First-principles data

Calculations on Si$_{3}$C (space group P-4m2) with time-dependent r²SCAN yield an energy of the dominant peak in the electron energy-loss spectrum from time-dependent DFT of 19.0 eV.

With r2SCAN, we obtain for the (011) surface of Gd7Ir2Se2 (space group Imm2) a surface energy of 0.7 J m-2.